DFT results

Q: What does r²SCAN+rVV10 shifted to the HSE06 gap give for Rb3CeSc3Se8 in R-3m?
A: The ordinary refractive index at 589 nm is 2.84 and the refractive index along the c axis at 589 nm is 2.36.